Computed values

NaAg2InCl6 in R3, #146, (0001) plane strained biaxially by -4.5% / HISS / calculated energy gap 3.88 eV
CdZn3TeSSe2 in Amm2, #38 / DFT-HSE06 / max. Γ phonon freq. (computed cell) 256.1 cm^-1 / energy relative to the composition-weighted average of CdZn3S2Se2 and CdZn3Te2Se2 in their Amm2 forms 51.96 meV per atom
La3RuZn2 in P4/mmm, -1.6% biaxial strain in the (001) plane / DFT-r2SCAN / strain along the (001) plane normal 2.053 %
SrMgTe2 in R-3m, #166 / DFT-r2SCAN / ΔH_f -1.47 eV per atom